Calculated properties

1. largely disordered BaCr/a-HfSiO4, with 2 interfacial O atoms per nm²: r²SCAN with HSE06 band edges (remark: a learned potential made the glass; doubtful) ΦBp 5.244 eV
2. Hf3Co/a-SiO2: r²SCAN with HSE06 band edges (remark: a learned potential made the glass; doubtful) ΦBp 5.491 eV
3. In3Pd/a-HfO2: r²SCAN with HSE06 band edges (remark: a learned potential made the glass; doubtful) ΦBp 3.804 eV
4. a-Sr0.8Ge0.2O1.2 gate dielectric on 4H-SiC: r²SCAN with hybrid band edges (remark: a learned potential made the glass) valence band discontinuity ΔEv (positive if higher in 4H-SiC) 1.764 eV
5. BaSi3 on amorphous ZrO2: r²SCAN with HSE06 band edges (remark: a learned potential made the glass; doubtful) ΦBp 4.341 eV
6. a-La0.8Ti0.2O1.6 gate dielectric on 4H-SiC: r²SCAN with hybrid band edges (remark: a learned potential made the glass) valence band discontinuity ΔEv (positive if higher in 4H-SiC) 1.948 eV
7. largely disordered Be3Pb on amorphous Al2O3 with 7 O/nm² between them: r²SCAN with HSE06 band edges (remark: a learned potential made the glass; doubtful) ΦBp 4.708 eV
8. largely disordered OsTl/a-HfO2, with 7 interfacial O atoms per nm²: r²SCAN with HSE06 band edges (remark: a learned potential made the glass; doubtful) ΦBp 2.823 eV
9. largely disordered La/a-HfO2, with 7 interfacial O atoms per nm²: r²SCAN with HSE06 band edges (remark: a learned potential made the glass; doubtful) ΦBp 4.705 eV
10. crystalline NbWC2/a-ZrO2: r²SCAN with HSE06 band edges (remark: a learned potential made the glass; doubtful) ΦBp 3.771 eV
11. Al3Ni/a-HfSiO4: r²SCAN with HSE06 band edges (remark: a learned potential made the glass; doubtful) ΦBp 4.75 eV
12. crystalline WZrC2/a-ZrO2, with 7 interfacial O atoms per nm²: r²SCAN with HSE06 band edges (remark: a learned potential made the glass; doubtful) ΦBp 3.813 eV